formula; method; remark; adsorption energy from the free atom (negative if bound) [eV]
single Cu adatom on Cu(100) at an I coverage of 0.25 ML; RPBE; "the same calculation in r2SCAN+rVV10 missed its lab check on metal adatoms; the added element's arrangement is assumed"; -2.450
single Mo adatom on the Mo_0.75Ge_0.25 surface alloy on Mo(110) (alloyed in the top layer only); RPBE; "the same calculation in r2SCAN+rVV10 missed its lab check on metal adatoms; the added element's arrangement is assumed"; -3.992
isolated B adatom on Ru(0001); PBEsol; not checked against measurements; -6.828
isolated Zr adatom on Co(0001); RPBE; the same calculation in r2SCAN+rVV10 missed its lab check on metal adatoms; -5.683
single W adatom on Ta(110) with Al in a quarter of its top layer; PBEsol; "the same calculation in r2SCAN+rVV10 missed its lab check on metal adatoms; the added element's arrangement is assumed"; -7.185
isolated Mo adatom on W(110); PBEsol; the same calculation in r2SCAN+rVV10 missed its lab check on metal adatoms; -6.302
a single Rh adatom on Rh(111) with Ag in a quarter of its top layer; RPBE; "the same calculation in r2SCAN+rVV10 missed its lab check on metal adatoms; functionals disagree on its spin; the added element's arrangement is assumed"; -3.858
isolated Co adatom on the clean, Ti-terminated TiN(111) surface; r2SCAN+rVV10; "this method missed its lab check on metal adatoms; functionals disagree on its spin; the slab's magnetism may be an artefact"; -4.174